Simulation summary

| Crystal | Symmetry | System | Functional | Remark | Result |
|---|---|---|---|---|---|
| rocksalt calcium oxide | No. 225 | ion: O, by: vacancy, charge: 0, directions: 1 | r2SCAN (on a learned potential's structures, which DFT didn't relax again where its forces were small, with any size correction from that potential's own relaxations) | - | O vacancy migration energy (neutral supercell, easiest path) 3.71 eV |
| Ag1 Al1 Be1 Mg1 Te4 | No. 7 | carriers: holes | HSE06 with spin-orbit coupling where it matters, averaged at 300 K, over all directions | - | average effective mass of holes with the HSE06 hybrid functional 0.62 mₑ |
| (0 0 1)-oriented Fe9 Zn1 surface | No. 65 | - | RPBE | - | RPBE-calculated hydrogen adsorption energy ΔE_H* -0.58 eV; RPBE-calculated nitrogen adsorption energy ΔE_N* -1.04 eV; hydrogen adsorption energy minus nitrogen adsorption energy calculated with the RPBE functional 0.46 eV |
| B5 Hf2 Li1 Mg1 | No. 166 | - | r²SCAN | - | density ρ 6.96 g cm⁻³; energy above the lowest-energy combination of other phases 9 meV/atom; cohesive energy E_c 5.98 eV atom⁻¹; DOS at E_F 0.12 per eV per atom |
| Cs2K2Mg3F10 | I4/mmm | - | r2SCAN+rVV10 | - | shear modulus G 32 GPa; Young's modulus (Y) 80 GPa |
| (2 1 1)-oriented Ba2 O6 Pb1 Ti1 surface | No. 225 | - | r²SCAN | - | ionization potential (IP) 5.33 eV |
| I3 In1 Sn1 | No. 148 | - | r2SCAN+rVV10 | - | mean atomic volume 43.1 Å³ per atom |
| Mn1 O4 Ti1 | No. 83 | - | a learned potential, on slabs that it relaxed and DFT didn't | - | ⟨γ⟩_Wulff (MLIP-relaxed slabs, not DFT-relaxed) 0.75 J m-2; percentage area of the dominant form in the equilibrium habit, from slabs optimised with a machine-learned interatomic potential and not DFT 74 %; Wulff shape flatness (MLIP-relaxed slabs, no DFT relaxation) 1; elongation of the equilibrium crystal shape from slabs relaxed with a machine-learned potential rather than DFT 2.08; Wulff particle sphericity Ψ (surface slabs relaxed by a machine-learning force field, not DFT) 0.82 |
| LiCuAl | P3m1 | (01-11) surface | r²SCAN | - | surface energy 1.08 J m-2 |
| Bi12 Ca2 S14 Se7 | No. 148 | - | r2SCAN+rVV10 | - | incompressibility 37 GPa |
| Au7 F48 Ge1 Sb7 Tc1 | No. 1 | - | r2SCAN+rVV10 | - | density ρ 5.88 g cm⁻³; energy above the lowest-energy combination of other phases 111 meV/atom; cohesive energy E_c 3.56 eV atom⁻¹ |
| Ag2 Al1 Zr2 | No. 127 | - | r²SCAN | - | net magnetic moment μ 0.00 μB/atom |
| (21-31)-oriented Cs1 Pt1 Rb1 surface | No. 194 | - | r2SCAN+rVV10 | - | surface energy 0.37 J m-2 |
| Pt63Bi | Fm-3m | - | r²SCAN | the magnetic order is undecided | maximum magnetic moment on an individual atom 0.24 Bohr magnetons; saturation magnetization 0.15 T; Fermi-level spin polarization magnitude 17 %; energy gain of the FM state over the most stable alternative spin configuration 1 meV per magnetic atom |
| Ag13CuIn7Ga7O28 | P3 | - | r2SCANh | - | net magnetic moment μ 0.00 μB/atom |
| Cs2 Ge2 O7 Si1 | No. 1 | - | r2SCAN+rVV10 | - | mean atomic volume 18.3 Å³ per atom |
| Ag4 Ga3 Sc8 Sn1 | No. 221 | - | PBEsol | - | formation enthalpy -0.51 eV atom⁻¹ |
| LTT La2NiO4 | - | O self-interstitial (O_i) | r2SCAN+U | - | binding energy (BE) of one additional O atom -0.10 eV; lattice volume expansion due to a single oxygen interstitial -2.2 Å3; change in total magnetic moment of the cell on adding one O atom 2 Bohr magnetons; abs(ΔV) for one added O atom 2.2 Å3 |
| Er4 Ge6 Os7 | No. 229 | - | r²SCAN | 4f moments left out | net magnetic moment μ 0.00 μB/atom |
| Be1 Cu7 Ge1 | No. 8 | - | r²SCAN | - | formation enthalpy 0.02 eV atom⁻¹ |
| CaSnTeO6 | P312 | - | r²SCAN | - | net magnetic moment μ 0.00 μB/atom |
| N10 O1 Sc6 Ti6 | No. 12 | - | r²SCAN | - | density ρ 4.77 g cm⁻³; cohesive energy E_c 6.60 eV atom⁻¹; DOS at E_F 0.245 per eV per atom |
| ZrZnGa2 | P42/mmc | - | r²SCAN | - | shear modulus G 74 GPa; Young's modulus (Y) 182 GPa |
| Hf1 N5 Rb1 Ta1 Zr2 | No. 160 | - | r²SCAN | - | net magnetic moment μ 0.00 μB/atom |
| Na1 Nb1 Se2 | No. 194 | - | r2SCAN+rVV10 | - | shear modulus G 46 GPa; Young's modulus (Y) 113 GPa |
| ordered LiTa0.5Nb0.5O3 | No. 146 | - | r²SCAN | - | net magnetic moment μ 0.00 μB/atom |
| La10Ir23 | P-3m1 | - | r²SCAN | - | incompressibility 187 GPa |
| Al1 Be1 Cu1 Mg1 S4 | No. 7 | - | r²SCAN | - | calculated energy gap 3.33 eV |
| Zn2TiGe2O8 | Cmc21 | - | r²SCAN | - | incompressibility 175 GPa |
| Al2 Rh3 Ti1 | No. 164 | - | r²SCAN | - | average vacancy-set energy 0.70 eV |
| Ba3 Po1 S2 | No. 194 | neutral S monovacancy (V_S) | r2SCAN+rVV10 | - | change in net spin moment caused by a single vacancy 0.00 Bohr magnetons |
| (0 1 -1)-oriented Fe1 Ge16 O48 P1 Si6 surface | No. 1 | - | r²SCAN | may be polar | surface energy 1.33 J m-2 |